Computed values

KBiW2O8 [I-4] by PBEsol => electron band mass 0.96 m_0
AgAuS [P21/m] by MN15-L => electron band mass 0.11 m_0
Pb₆S₂TeSe₃ [Cm] by r2SCAN (remark: doubtful) => electron band mass 0.15 m_0
Al₂PdF₆ [Fm3̄m] by TASK => electron band mass 2.37 m_0
Cu₂CaSiSe₄ [I4̄2m] by PBEsol+U+D4 (remark: doubtful) => electron band mass 0.17 m_0
Mg4ZnO5 [R-3m] by SCAN => electron band mass 0.41 m_0
GaAgSiSe₄ [I4̄] by r2SCAN+SOC => electron band mass 0.22 m_0
HgPbSSe [P3m1] by PBEsol (remark: doubtful) => electron band mass 0.15 m_0